DFT results

Calculations on the reaction Ir(hfac)(CO)2(g) + 3/2 HCHO(g) → Ir(s) + 2 CF3CHO(g) + 1/2 C2H4(g) + 7/2 CO(g) (hfac: hexafluoroacetylacetonate) with RPBE//rev-vdW-DF2 (remark: this method missed its lab check, putting depositions too far uphill) yield an electronic energy of reaction of 2.23 eV, a reaction Gibbs energy at 200 °C with all gaseous species at partial pressures of 1 bar of -0.82 eV, a reaction Gibbs energy at 300 °C with all gaseous species at partial pressures of 1 bar of -1.41 eV and a reaction Gibbs energy at 400 °C with all gaseous species at partial pressures of 1 bar of -1.98 eV. With RPBE//rev-vdW-DF2, we obtain for the reaction Co(iPr-dad)2(g) + 2 SiH3CH3(g) → CoSi2(s) + 2 CH3CCH(g) + 4 C2H4(g) + 4 HCN(g) + 8 H2(g) (iPr-dad: 1,4-diisopropyl-1,4-diazabutadiene) (remark: this method missed its lab check, putting depositions too far uphill) an electronic energy of reaction of 10.92 eV, a reaction Gibbs energy at 200 °C with all gaseous species at partial pressures of 1 bar of -1.42 eV, a reaction Gibbs energy at 300 °C with all gaseous species at partial pressures of 1 bar of -3.59 eV and a reaction Gibbs energy at 400 °C with all gaseous species at partial pressures of 1 bar of -5.76 eV. With r²SCAN+rVV10//rev-vdW-DF2, we obtain for the reaction NiCp2(g) + 10 O2(g) → Ni(s) + 10 CO2(g) + 5 H2(g) (remark: this method missed its lab check, putting depositions too far uphill) an electronic energy of reaction of -40.50 eV, a reaction Gibbs energy at 200 °C with all gaseous species at partial pressures of 1 bar of -42.93 eV, a reaction Gibbs energy at 300 °C with all gaseous species at partial pressures of 1 bar of -43.32 eV and a reaction Gibbs energy at 400 °C with all gaseous species at partial pressures of 1 bar of -43.74 eV. Calculations on the reaction Al(CH3)3(g) + 1/4 [CuCl]4(g) → Cu(s) + Al(CH3)2Cl(g) + CH3(g) with rev-vdW-DF2 (remark: this method missed its lab check, putting depositions too far uphill) yield an electronic energy of reaction of 0.46 eV, a reaction Gibbs energy at 200 °C with all gaseous species at partial pressures of 1 bar of -0.07 eV, a reaction Gibbs energy at 300 °C with all gaseous species at partial pressures of 1 bar of -0.17 eV and a reaction Gibbs energy at 400 °C with all gaseous species at partial pressures of 1 bar of -0.26 eV.